Simulation summary

RPBE on rescaled r2SCAN geometries gives one oxygen atom introduced into the amorphous Ta₄N₅ structure (1 cell, minimum-energy site, neighbor distances d(Ta) = 1.97, 2.15, 2.20 Å, excl. ZPE) (remark: not checked against measurements; a most stable site has a host atom moved to another place, and a lower one may have been missed; a learned potential made the glass) an energy of solution per solute atom at the most favorable site with respect to gas-phase triplet O₂ of -4.01 eV.

scalar-relativistic ωB97M-V predicts that an isolated pair of neutral Ne and Cu atoms (lowest electronic state found, relative to the separate atoms) (remark: not checked against measurements) has a pair interaction energy at an interatomic distance of 1.6 Å of 2.379 eV, a pair interaction energy at an interatomic distance of 1.8 Å of 1.073 eV, a pair interaction energy at an interatomic distance of 2 Å of 0.535 eV, a pair interaction energy at an interatomic distance of 2.2 Å of 0.284 eV, a pair interaction energy at an interatomic distance of 2.4 Å of 0.154 eV and a pair interaction energy at an interatomic distance of 2.6 Å of 0.082 eV.

r2SCAN+rVV10 predicts that the reaction Si-C + H2 → Si-H + H-C of one molecule with one Si-C bond in non-crystalline silicon oxycarbide containing 9 atom % C but no H (simulation cell Si₄₂C₁₀O₆₄) (at one 2.05 Å bond picked for a low transition state, with the attacked Si bonded to 2 O and 2 C, and the leaving C to 4 Si at angles of 100°, 101° and 113° to the bond, at the transition state) (remark: the glass is a bond-switching model; other bonds change too) has a magnitude of the imaginary frequency with all other glass atoms fixed of 804 cm⁻¹, an internuclear distance r between the attacked silicon and the leaving carbon of 2.80 angstrom, a Si–H distance (attacked atom to the molecule's attacking atom) of 1.72 angstrom, a distance between the molecule's attacking and transferred hydrogen atoms of 0.88 angstrom and a d(C_leaving–H_transferred) of 1.73 angstrom.

PBEsol on HSE06 geometries gives a substitutional germanium impurity at the silicon site (Ge_{Si}) in sinoite (disilicon dinitride oxide) (charge -1, spin 1/2, about C1 symmetry, nucleus: Si with 1 O at 1.61 Å and 3 N at 1.73 to 1.75 Å, 2.99 Å from the atom with the most spin) (remark: this charge is never the stable one) a local spin population from Voronoi analysis of 0.007 electrons.